Calculated properties

Q: What does rSCAN give for trigonal TaTiMo<sub>4</sub> (space group P-3m1, No. 164) (remark: doubtful: it includes the strain energy of another functional's geometry)?
A: The energy of formation is -0.1 eV per atom.

Task: estimate the vdW-DF3-opt1 result for monoclinic SrCd<sub>2</sub>PbTeSe<sub>3</sub> (space group Pm, No. 6).
Answer: energy of formation -0.8 eV per atom